Computed values

We ran r2SCAN+rVV10 on the Ba2Nb5O9(001) [P4/mmm]/BeTe(100) [F-43m] interface, coincidence cell 2 (remark: this method failed a lab check: work of separation) and found that its work of separation is 1.52 J/m².

When the NbN(10-12) [P-6m2]/ZnAl2O4(100) [Fd-3m] interface, coincidence cell 3 is calculated with r2SCAN+rVV10 (remark: this method failed a lab check: work of separation), the work of separation is 4.44 J/m².

We ran r2SCAN+rVV10 on the TlF3(010) [Pnma]/MgF2(100) [P4_2/mnm] interface and found that its work of separation is 1.21 J/m², its shortest distance across is 1.99 Å and its interface dipole is -0.270 eV.

We ran r2SCAN+rVV10 on the Pt(110) [Fm-3m]/GdTaO4(001) [P2/c] interface (remark: this method failed a lab check: work of separation) and found that its work of separation is 1.43 J/m².